First-principles data

SrMg3PbN4 in Cm by PBEsol → theoretical band gap 0.4 eV
KHfTe$_2$ in R3m, no. 160 by LDA → theoretical band gap 0.0 eV
MgCoPd2B in P4/mmm by HSE06 → theoretical band gap 0.0 eV
Cu2CoPbSe4 in I-42m by r2SCAN → theoretical band gap 0.0 eV
Hg$_2$Be$_3$Se$_3$Te$_2$ in Cm, no. 8 by GW (G0W0 from r2SCAN) → theoretical band gap 1.5 eV
CH$_4$As$_2$O in P$\bar{4}$2$_1$m, no. 113, under an applied pressure of 3 GPa by r2SCAN+D3(BJ) → theoretical band gap 1.2 eV
Ti$_3$VO$_8$ in Immm, no. 71, biaxial ε$_∥$ = +0.75%, (100) plane by HSE06 → theoretical band gap 2.3 eV
HfTaNb in P3m1, no. 156 by PBEsol → theoretical band gap 0.0 eV
Ni$_8$AuCoSn$_2$ in P3m1, no. 156 by WC → theoretical band gap 0.0 eV
Cu$_3$IrIn$_8$ in Pm$\bar{3}$m, no. 221, under an applied pressure of 3 GPa by HISS → theoretical band gap 0.0 eV
Sr$_2$W$_3$O$_8$ in C2/m, no. 12, biaxial ε$_∥$ = -1.2%, (010) plane by PBEsol → theoretical band gap 0.0 eV
bromoform (CHBr$_3$) in P6$_3$, no. 173, under an applied pressure of 8 GPa by rVV10 → theoretical band gap 2.8 eV
VPd$_3$ in P6$_3$/mmc, no. 194 by r2SCAN → theoretical band gap 0.0 eV
SnZnO$_2$ in P4mm, no. 99 by rev-vdW-DF2 → theoretical band gap 0.0 eV
ReMo2Te6 in C2/m by r2SCAN+rVV10 → theoretical band gap 0.0 eV
Mo$_2$VSe$_6$ in C2/m, no. 12 by HSE06 → theoretical band gap 0.0 eV